Calculated properties

With r2SCAN, we obtain for In2(CN2)3 (space group P6322) a net spin moment of 0.00 μ_B/atom.
Calculations on PrMnNi₄ (space group F4̄3m) with r2SCAN (remark: 4f moments left out) yield a net spin moment of 0.96 μ_B/atom.
With r2SCAN, we obtain for the (010) surface of ThSi (space group Cmcm) a non-dissociative CH₄ adsorption energy with the r2SCAN functional of -0.09 eV.
Calculations on Li2HgCl4 (space group Imma) with DD-r²SCANH with spin-orbit coupling yield a smallest vertical gap relative to the band gap Eg, both from DD-r2SCANH of 0.00 eV.
Calculations on Y2MgPtW2O12 (space group P21) with r2SCAN yield a shear elastic modulus of 88 GPa and a Young's modulus of 225 GPa.
With r²SCAN+U+rVV10, we obtain for NaBi₂FeO₆ (space group R3) a calculated direct band gap of 1.11 eV.
With r2SCAN, we obtain for La₄Cu₂O₄(SO₄)Se₂ (space group Ccce) an average volume per atom of 16.0 Å³/atom.
With DD-r²SCANH with spin-orbit coupling, we obtain for Zn₂BeWN₄ (space group I4̄) a smallest vertical gap relative to the band gap Eg, both from DD-r2SCANH of 0.33 eV.